1. hexagonal Zr5Si3B (P63/mcm, #193), (21-30) facet: r2SCAN surface energy per unit area 2.0 J m⁻²
2. chalcopyrite-type ZnGeP2, (213) facet: r2SCAN surface energy per unit area 1.0 J m⁻²
3. chalcopyrite CdSnP2 (I-42d, #122), (001) facet: r2SCAN+rVV10 (remark: may be polar) surface energy per unit area 0.9 J m⁻²
4. monoclinic Ta2Te3 (C2/m, #12), (20-1) facet: vdW-DF-cx surface energy per unit area 0.2 J m⁻²
5. tetragonal Rb2SbBr5 (I4mm, #107), (301) facet: r2SCAN+rVV10 surface energy per unit area 0.2 J m⁻²
6. trigonal La3Al4Si6 (P-3m1, #164), (10-15) facet: r2SCAN surface energy per unit area 0.9 J m⁻²
7. Hg7AuIn32Se24 (P1), (-211) surface: r2SCAN+rVV10 (remark: perhaps lowered by a distortion) surface energy per unit area 0.4 J m⁻²
8. monoclinic Ti2Ta2C3 (C2/m, #12), (001) facet: r2SCAN surface energy per unit area 2.4 J m⁻²
9. TiPdSi (Pnma), (001) surface: r2SCAN surface energy per unit area 2.2 J m⁻²
10. cubic Zr7NbN8 (Fm-3m, #225), (100) facet: r2SCAN surface energy per unit area 1.6 J m⁻²
11. Ba11Sr4AgO16 (I4/mmm), (100) surface: r2SCAN surface energy per unit area 0.4 J m⁻²
12. MgScSe2 (P4/mmm), (110) surface: r2SCAN surface energy per unit area 0.4 J m⁻²
13. rhombohedral HfNb3C4 (R-3m, #166), (01-18) facet: r2SCAN surface energy per unit area 1.6 J m⁻²
14. CsCl-type LaIn (Pm-3m), (110) surface: r2SCAN surface energy per unit area 0.8 J m⁻²
15. Mo2NiP (P21/m), (11-2) surface, no spin: r2SCAN surface energy per unit area 1.7 J m⁻²
16. Si19Te8 (R3c), (21-31) surface: r2SCAN (remark: perhaps lowered by a distortion) surface energy per unit area 0.7 J m⁻²
17. hexagonal YHf2B6 (P6/mmm, #191), (10-12) facet: r2SCAN surface energy per unit area 3.0 J m⁻²
18. tetragonal CdZn3Te4 (I-42m, #121), (103) facet: r2SCAN+rVV10 surface energy per unit area 0.6 J m⁻²
19. orthorhombic V5GaC2 (Immm, #71), (012) facet: r2SCAN surface energy per unit area 2.7 J m⁻²
20. monoclinic Mo2Be3B2 (C2/m, #12), (001) facet: r2SCAN surface energy per unit area 2.3 J m⁻²
21. Rh6CuIn5 (Cmmm), (010) surface: r2SCAN surface energy per unit area 1.4 J m⁻²
22. zinc-blende GaBi (F-43m, #216), (210) facet: r2SCAN+rVV10 surface energy per unit area 0.6 J m⁻²
23. orthorhombic BaLaAlO4 (P212121, #19), (010) facet: r2SCAN surface energy per unit area 1.1 J m⁻²
24. BiSe2 (C2/m), (201) surface: r2SCAN+rVV10 (remark: perhaps lowered by a distortion) surface energy per unit area 0.5 J m⁻²